VW3Se8 in Pmm2, -1.5% biaxial strain in the (010) plane, other dimensions held | rev-vdW-DF2 | mean density of states in a window of roughly ±0.4 eV centred on E$_{F}$ 0.360 states/eV per atom | total energy per atom referenced to zero strain 6.614 meV/atom | mean in-plane stress (negative in compression) -3.529 GPa
CoCuO$_{4}$ in I4$_{1}$md, #109, under 16 GPa | PBEsol | mean density of states in a window of roughly ±0.4 eV centred on E$_{F}$ 0.659 states/eV per atom | spin polarization near the Fermi level -12.93 % | largest on-site spin moment 0.828 Bohr magnetons
UCoAl$_{4}$ in P-62m, #189, +3% strain along the [0001] axis, no transverse cell relaxation | PBEsol | mean density of states in a window of roughly ±0.4 eV centred on E$_{F}$ 1.188 states/eV per atom | spin polarization near the Fermi level 47.94 % | largest on-site spin moment 1.500 Bohr magnetons | total energy per atom referenced to zero strain 9.178 meV/atom | longitudinal stress in uniaxial tension (+) or compression (−) 5.928 GPa
W$_{4}$IrRhAl$_{6}$ in P-3m1, #164 | vdW-DF-cx | mean density of states in a window of roughly ±0.4 eV centred on E$_{F}$ 0.419 states/eV per atom
Ba$_{3}$Au$_{2}$Zn$_{2}$P$_{4}$ in P-3m1, #164 | PBEsol | mean density of states in a window of roughly ±0.4 eV centred on E$_{F}$ 0.196 states/eV per atom
Y$_{2}$NiPdAs$_{2}$ in Pmc2$_{1}$, #26 | HSEsol | mean density of states in a window of roughly ±0.4 eV centred on E$_{F}$ 0.256 states/eV per atom
Sc$_{8}$Ru$_{6}$CoRh in Cmmm, #65, +3% strain applied along the [010] axis | r2SCAN | mean density of states in a window of roughly ±0.4 eV centred on E$_{F}$ 0.698 states/eV per atom | total energy per atom referenced to zero strain 9.147 meV/atom | longitudinal stress in uniaxial tension (+) or compression (−) 6.002 GPa
VSn$_{2}$PtSe$_{8}$ in P3m1, #156 | PBEsol | mean density of states in a window of roughly ±0.4 eV centred on E$_{F}$ 0.368 states/eV per atom | spin polarization near the Fermi level 57.07 % | largest on-site spin moment 1.921 Bohr magnetons
Zr2WTiTe8 in C2/m, -4.5% biaxial strain in the (100) plane | r2SCAN+rVV10 | mean density of states in a window of roughly ±0.4 eV centred on E$_{F}$ 0.517 states/eV per atom | mean in-plane stress (negative in compression) -4.814 GPa
Sc2Hf2Pd9Pt3 in C2/m | WC | mean density of states in a window of roughly ±0.4 eV centred on E$_{F}$ 0.483 states/eV per atom
Pd6AuCu2Sn3 in Pmmm, -1.5% biaxial strain in the (010) plane | HSE06 | mean density of states in a window of roughly ±0.4 eV centred on E$_{F}$ 0.370 states/eV per atom | total energy per atom referenced to zero strain 3.126 meV/atom | mean in-plane stress (negative in compression) -1.980 GPa
MoW3NiSi7 in Pmm2 | LDA | mean density of states in a window of roughly ±0.4 eV centred on E$_{F}$ 0.538 states/eV per atom
Hf4ZrMn5 in P4/mmm, no spin | r2SCAN | mean density of states in a window of roughly ±0.4 eV centred on E$_{F}$ 1.450 states/eV per atom
C14 TiCr2 in P63/mmc, -1% biaxial strain in the (0001) plane | WC | mean density of states in a window of roughly ±0.4 eV centred on E$_{F}$ 0.779 states/eV per atom
V$_{11}$Ni in Immm, #71 | PBEsol (remark: doubtful: the average over energy may be far from the value at the Fermi level itself, and can even change the other way) | mean density of states in a window of roughly ±0.4 eV centred on E$_{F}$ 1.229 states/eV per atom
SrCaPt$_{6}$Ga$_{4}$ in P6/mmm, #191 | HISS (remark: doubtful) | mean density of states in a window of roughly ±0.4 eV centred on E$_{F}$ 0.172 states/eV per atom
Cu$_{8}$In$_{2}$SnPbSb$_{4}$ in Cmmm, #65, lattice parameters set to Au$_{8}$In$_{2}$SnPbSb$_{4}$ values | r2SCAN | mean density of states in a window of roughly ±0.4 eV centred on E$_{F}$ 0.515 states/eV per atom
NbFeNi in Pma2, #28 | PBEsol | mean density of states in a window of roughly ±0.4 eV centred on E$_{F}$ 1.341 states/eV per atom | spin polarization near the Fermi level -1.82 % | Voigt–Reuss–Hill shear modulus 101.3 GPa | E$_{VRH}$ 265.0 GPa | largest on-site spin moment 0.930 Bohr magnetons | ν (Hill average) 0.308
CsRbCd$_{2}$SbAs in Amm2, #38 | LDA | mean density of states in a window of roughly ±0.4 eV centred on E$_{F}$ 0.103 states/eV per atom
V$_{3}$SnO$_{8}$ in P2, #3 | r2SCAN | mean density of states in a window of roughly ±0.4 eV centred on E$_{F}$ 0.269 states/eV per atom | spin polarization near the Fermi level 99.75 % | largest on-site spin moment 1.164 Bohr magnetons
LiAgCu$_{4}$Ga$_{2}$S$_{8}$ in Amm2, #38, (010) biaxial strain, ε = -2% | PBEsol | mean density of states in a window of roughly ±0.4 eV centred on E$_{F}$ 0.602 states/eV per atom | total energy per atom referenced to zero strain 4.491 meV/atom | mean in-plane stress (negative in compression) -1.973 GPa
ZrTiSi$_{2}$ in Pmm2, #25 | SCAN | mean density of states in a window of roughly ±0.4 eV centred on E$_{F}$ 0.509 states/eV per atom
Fe$_{4}$N$_{3}$ in I4/mmm, #139, magnetic moments reversed on every other (100) plane | r2SCAN | mean density of states in a window of roughly ±0.4 eV centred on E$_{F}$ 0.713 states/eV per atom | largest on-site spin moment 2.618 Bohr magnetons
YNiS3 in Pnma | r2SCAN | mean density of states in a window of roughly ±0.4 eV centred on E$_{F}$ 0.406 states/eV per atom